Computed values

r2SCAN ΔSCF run on amorphous phase of In-Ga-Zn-O with 2:2:1 cation stoichiometry, Ga atom (neighbours O at 1.79, 1.82, 1.83 and 1.92 Å; nearest metal Zn at 2.89 Å), defect-free, quenched sample 2 (remark: not checked against measurements; a learned potential made the glass) finished: Ga 2p XPS binding energy shift vs. the mean over Ga atoms in the defect-free film = -0.11 eV
optB88-vdW//rev-vdW-DF2 run on elementary step acac* + CH3OH* -> Hacac* + CH3O* on the Ru(10-11) surface, Hacac: acetylacetone (enol), acac: acetylacetonate (remark: the same calculation in rev-vdW-DF2 missed its lab check) finished: transition-state energy relative to the separately adsorbed reactants = 0.41 eV
r2SCAN+rVV10 run on h-BN (P63/mmc), interstitial As (remark: the spin is unsure; a lower state may be missing) finished: on-site magnetic moment of As in the +2 charge state, integrated over the PAW sphere = 0.41 μ_B, on-site magnetic moment of As in the +1 charge state, integrated over the PAW sphere = 0.79 μ_B, on-site magnetic moment of As in the 0 charge state, integrated over the PAW sphere = 0.37 μ_B, on-site magnetic moment of As in the -2 charge state, integrated over the PAW sphere = 0.22 μ_B
r2SCAN ΔSCF on r2SCAN+rVV10 geometries run on Ir(111) with a quarter monolayer of O adsorbed at fcc hollows in a (2×2) pattern, surface Ir atom (bonded to 9 Ir, and to C and Al of the adsorbate; 1.1 Å below the adsorbate-free surface's top heavy atom) beside reacted AlMe2Cl (split into CH3AlCl (on Ir and O) and CH3 (on O)), coverage 0.98 per nm² (remark: its lab check passed, but had no case like this; other products may be lower) finished: Ir 4f7/2 core-electron binding energy (CEBE) from E_F on a scale anchored to one measured line = 60.45 eV, iridium 4f7/2 core-electron binding energy shift (ΔCEBE) from the same level in the substrate = -0.36 eV, Ir 4f7/2 BE shift from the substrate line (initial-state part only) = -0.54 eV, Ir 4f7/2 core-level shift from the substrate line (final-state part only) = 0.18 eV
r2SCAN+rVV10 run on α-cristobalite SiO2(101) with a single-silanol density of 4.9 nm⁻², reaction O-H* + InCl3 → O-InCl2* + HCl (first ligand exchange), 1.63 nm² cell finished: E_HOMO (slab, vs. vacuum, before reaction) = -8.31 eV, E_LUMO of the slab vs. vacuum (before the step) = -1.59 eV, out-of-plane dipole moment change per cell from the starting surface to the transition state (outward positive) = -0.42 e Å
DFT (r2SCAN) run on In (I4/mmm), body-centred tetragonal structure, in tension along [001], other stresses relaxed (remark: in r2SCAN the structure is unstable, or nearly so, even before it's strained) finished: relative change in volume ΔV/V_0 under 1% tensile strain = 0.1 %, relative change in volume ΔV/V_0 under 2.5% tensile strain = 0.4 %, relative change in volume ΔV/V_0 under 5% tensile strain = 0.9 %, relative change in volume ΔV/V_0 under 7.5% tensile strain = 1.7 %, relative change in volume ΔV/V_0 under 10% tensile strain = 2.6 %, relative change in volume ΔV/V_0 under 12.5% tensile strain = 3.6 %
ωB97X-D3(BJ) run on gaseous MnI, name: manganese monoiodide finished: distance between the manganese and iodine atoms = 2.573 Å
r2SCAN+rVV10 run on HBr/Ti(0001), clean surface, coverage 0.84 per nm², intact (remark: the slab's magnetism is unchecked; the slab's magnetism is probably much exaggerated; at best metastable, as a reacted form is lower in r2SCAN+rVV10) finished: shortest adsorbate–surface Br–Ti distance = 2.84 Å, maximum adsorption-induced Br–H bond length change = 0.023 Å
DFT (r2SCAN) run on amorphous phase of In-Ga-Zn-O with 1:1:2 cation stoichiometry, O atom (bonded to 1 In and 2 Zn; 3.13 Å from the defect) at interstitial H (charge -1; as H on metal; nearest metals Zn at 1.7 Å, Zn at 1.7 Å, Zn at 2.7 Å, In at 2.9 Å and Zn at 3.0 Å) (remark: not checked against measurements; a learned potential made the glass; usually not the lowest form at this charge; without the cell's charged background, about 0.2 eV higher per unit of positive charge; with the core hole its sign may differ) finished: initial-state oxygen 1s core-electron binding energy minus its mean value in the film without defects = -0.77 eV, change in the atom's initial-state O 1s binding energy on introducing the defect = -0.13 eV
RPBE//r2SCAN+rVV10 run on Si(110) with H termination away from the reaction site, reaction BH3(g) → BH2* + H* (dissociative adsorption) at two bonded surface atoms (bare Si and bare Si), 1.25 nm² cell (remark: not checked against measurements) finished: reaction energy relative to the separated reactants = -1.67 eV
B3LYP-D4/C-PCM run on Y–O bond scission in Y(OH)2(H2O)-OY(OH)2(H2O), a molecular model of Y2O3, via acidic hydrolysis with H3O⁺ in water, 3 further explicit waters, etchant at 1 mol/L, hydrolysis (remark: this method missed its lab check; the metal has fewer neighbors than in many solids, so may react far more easily than its film; the metal may hold too few waters; ωB97M-V's barriers on metals are below measured ones; forms with a further bridge, which can be much lower, were left out) finished: Gibbs free energy increase at 25 °C between the two points that define the ωB97M-V barrier = 51.3 kJ mol⁻¹
PBEsol ΔSCF on r2SCAN+rVV10 geometries run on clean TiN(100), N atom (in C2H6N; bonded to 2 C, and to Ti of the surface) of the adsorbed product of the step HfCp(NMe2)3 → Hf(C5H5)(NMe2)2* + NMe2*, coverage 0.86 per nm² (remark: its lab check passed, but had no case like this; the program warned about the relaxation's electronic state; the product may have lower forms; the hole is probably overscreened in this small cell) finished: N 1s core-electron binding energy (CEBE) from E_F on a scale anchored to one measured line = 398.06 eV, nitrogen 1s core-electron binding energy shift (ΔCEBE) from the same level in the substrate = 0.62 eV
ωB97X-D3(BJ) run on gaseous SnCl(NMe2)2, name: chlorobis(dimethylamido)tin finished: distance between the tin and chlorine atoms = 2.363 Å, shortest center-to-ligand Sn-N distance = 2.043 Å, longest Sn–N distance from the central atom to a ligand = 2.055 Å, Cl-Sn-N bond angle (min.) = 100 degrees, ∠(Cl–Sn–N)_max = 105 degrees, N–Sn–N angle = 104 degrees
RPBE//r2SCAN+rVV10 run on hydroxylated monoclinic HfO2(-111), with 2.3 terminal OH and 2.3 bridging OH per nm², reaction O-H* + Ru(EtCp)(dmpd) → O-Ru(EtCp)* + Hdmpd (first ligand exchange; dmpd = 2,4-dimethylpentadienyl), 1.31 nm² cell (remark: r2SCAN+rVV10 missed its lab check on barriers; the saddle may be that of another motion) finished: activation barrier relative to the adsorbed state = 1.02 eV, saddle-point energy relative to the separated reactants = 1.47 eV, E_a,rev (from adsorbed products) = 0.11 eV, overall reaction barrier, maximum energy rise from any state to a subsequent state, including product desorption = 1.98 eV
ωB97M-V/C-PCM//B3LYP-D4 run on Si–F bond cleavage in Si(OH)3-F by H2O in aqueous solution, 3 further explicit waters, in pure water, associative path (remark: this method missed its lab check) finished: G(reactant complex) − G(separated reactants) at 25 °C = 7.1 kJ mol⁻¹, Gibbs energy change at 25 °C on going from the separated reactants to transition state 1 (Si-O formation accompanied by 2 H transfers) = 71.1 kJ mol⁻¹, free energy of the adduct intermediate relative to the isolated reactants at 25 °C = 51.2 kJ mol⁻¹, ΔG of TS2 vs. separated reactants (Si–F cleavage, 25 °C) = 84.7 kJ mol⁻¹, ΔG(separated reactants → product complex) at 25 °C = 30.6 kJ mol⁻¹
r2SCAN+rVV10//rev-vdW-DF2 run on SiI2OC(CH3)(CHC(CH3)(O)) adsorbed on Si-terminated MnP-type RhSi(011) (axes b < a < c) (remark: the same calculation in rev-vdW-DF2 missed its lab check) finished: E_f vs. CH4(g), H2O(g), SiH4(g), HI(g) and H2(g) = 0.39 eV
r2SCAN+rVV10//rev-vdW-DF2 run on elementary step Al(CH3CH(CH2)CH3)I2* → CH3CH(CH2)CH3* + AlI2* on Al3Ta(110) with Al termination (remark: the same calculation in rev-vdW-DF2 missed its lab check; no saddle was found on the path; the top lies below the separated reactants or products) finished: energy of the highest point on the proposed path relative to the adsorbed reactant = 0.32 eV, highest energy on the proposed pathway, relative to the vapour-phase reactant = -2.10 eV
r2SCAN+rVV10 run on one Pd atom on free-standing pristine monolayer MoS2 in the 1H phase, under 2% biaxial tension, where it lands finished: q_Bader(Pd) = 0.22 e, Hirshfeld-partitioned spin magnetization on Pd = 0.00 μ_B, total magnetization = 0 μ_B, minimum Pd–S distance = 2.33 Å, minimum Pd–Mo distance = 2.75 Å
HSE06 on r2SCAN+rVV10 geometries run on zb-Zn0.67Mg0.33O supercell with Na substituted at 4.17% of the cation positions and 2.08% of the O positions emptied to compensate, stress-free, one quasi-random Zn30Mg16Na2O47 cell (remark: not checked against measurements) finished: VBO vs. wurtzite phase, anion-site alignment = 0.06 eV, CBO with respect to the wurtzite phase (anion-aligned, positive if higher than in wurtzite) = -0.17 eV
optB88-vdW//rev-vdW-DF2 run on AlClF* dissociation to AlF* + Cl* on the NiAl(110) surface exposing both Al and Ni (remark: this method puts whole depositions too far uphill) finished: reaction energy at infinite separation of the adsorbed species = 0.63 eV
HSE06-D3(BJ)//r2SCAN+rVV10 run on F/NH-terminated amorphous Si3N4 (4.3 F nm⁻², 4.3 NH nm⁻²), reaction N-H* + HfCp(NMe2)3 → N-Hf(C5H5)(NMe2)2* + HNMe2 (HfCp(NMe2)3 = (cyclopentadienyl)tris(dimethylamido)hafnium), 1.16 nm² cell (remark: not checked against measurements; its edge-sharing tetrahedra may be unusually reactive; one patch of a glass that a learned potential made; the slab has a lower form) finished: reaction energy from the separated reactants to the separated products, with the surface annealed = -1.15 eV
one-shot HSE06 on r2SCAN+rVV10 orbitals and geometries run on Pca2_1 ZrO2 (001) slab in vacuum (3 cation layers), polar axis c, bare, faces named by its polarization as cut (remark: not checked against measurements; the film left that phase as it relaxed, and what it became depends on the search) finished: surface excess energy per unit area relative to the parent crystal, averaged over both sides = 1.259 J/m², energy with respect to the bulk monoclinic (P21/c) phase = 761.4 meV per cation
CCSD(T)//ωB97X-D3(BJ) run on the gas-phase dissociative ionization e⁻ + Ru(N2) → Ru + N2⁺ + 2 e⁻ (remark: not checked against measurements; an atom's spin-orbit lowering may be too small) finished: thermochemical threshold at 0 K = 16.00 eV
DFT (r2SCAN) run on monoclinic ZrO2, space group P21/c, doped with manganese (9.38% of cation sites) and containing 4.69% compensating oxygen vacancies, stress-free, one quasi-random Zr29Mn3O61 cell (remark: not checked against measurements) finished: shortest lattice parameter of the pseudocubic cell = 5.173 Å, second-longest pseudocubic lattice parameter = 5.195 Å, longest edge of the pseudocubic cell = 5.331 Å
r2SCAN+rVV10//PBE0-D3(BJ) run on the gas-phase reaction Ir(acac)3 → Ir(acac)2(CH3) + CH3C(O)CHCO, acac: acetylacetonate (remark: not checked against measurements) finished: reaction enthalpy Δ_rH at T = 298 K = 227.4 kJ mol⁻¹
HSE06 on r2SCAN+rVV10 geometries run on Mg/Ta co-doped rocksalt AlN with 8.33% Mg and 4.17% Ta on the cation sites, stress-free, one quasi-random Al42Mg4Ta2N48 cell (remark: this method missed its lab check) finished: calculated energy gap (counting any defect levels) = 2.93 eV
ωB97M-V/SMD//B3LYP-D4 run on the aqueous reaction H2O2 + Ga(OH)2(OGaF2(H2O))(H2O) → GaF2(OOH)(H2O) + Ga(OH)3(H2O), undissociated molecules at 1 mol/L in pure water, no explicit solvent (remark: checked against only a few measurements) finished: Gibbs free energy of reaction at 25 °C = 51.9 kJ mol⁻¹, ΔE_elec of reaction = 66.7 kJ mol⁻¹
HSE06 ΔSCF run on amorphous SiO2 on amorphous InGaZnO4 (model 2), O atom (bonded to 1 Si at 1.63 Å, 1 Zn at 1.91 Å and 1 In at 2.18 Å; 0.9 Å into the amorphous InGaZnO4 from the interface) in a stack (remark: atoms' shifts narrowly missed their lab check; one small model of the interface) finished: O 1s chemical shift from the average binding energy in the bulk-like region of the amorphous InGaZnO4 = 1.20 eV
ωB97M-V/SMD//B3LYP-D4 with no outer waters and a literature proton hydration energy run on loss of H⁺ from the monoanion C4H6NO4⁻ to form the dianion C4H5NO4²⁻ in water, ligand, in any protonation state: iminodiacetate (remark: this method missed its lab check; the method's mean absolute error on like measurements is 3.0 log units) finished: acid ionization constant (pK_a) at 25 °C = 10.3, standard free energy of reaction (ΔG°_r, 25 °C) = 58.8 kJ mol⁻¹
a mean-field microkinetic model on rev-vdW-DF2 (worse than guessing on published processes) run on thermal ALD of RuSi on Ru/Si-terminated CsCl-type RuSi(110) from Ru(acac)2(CO)2, then Si2H6, doses: 10 Pa for 2 s then 100 Pa for 10 s, with 5 s purges, acac: acetylacetonate (remark: this model missed its lab check; the model has no sink for the precursor's carbon, so any that stays limits growth; saturation is unsure, as dense layers rebuild the surface; no growth of RuSi, with solid SiO2 favoured; that may be false, as this functional puts deposition too far uphill; not yet steady) finished: net Ru gain per ALD cycle at a substrate temperature of 400 °C = 0.00 atoms/nm², net Si gain per ALD cycle at a substrate temperature of 400 °C = 0.0057 atoms/nm²
B3LYP-D4/C-PCM run on aqueous oxidation of the Si-C bond of Si(OSiH3)3-CH3 (a cluster model of a low-k organosilicate) by HO2⁻, 3 further explicit waters, etchant at 1 mol/L, multistep oxidation (remark: this method missed its lab check) finished: Gibbs free energy increase at 25 °C between the two points that define the ωB97M-V barrier = 102.3 kJ mol⁻¹
LAK on r2SCAN geometries run on amorphous indium zinc oxide with an atomic In:Zn ratio of 1:3, O atom (bonded to 2 In and 2 Zn; 3.26 Å from the defect) at an O vacancy (charge +2; the missing O was bonded to 1 In and 3 Zn; nearest metals Zn at 2.0 Å, Zn at 2.3 Å, In at 2.6 Å, Zn at 2.7 Å and Zn at 3.3 Å) (remark: such values missed their lab check; a learned potential made the glass; the sign means little, as η is near 1) finished: oxygen-17 quadrupolar coupling C_Q = -3.45 MHz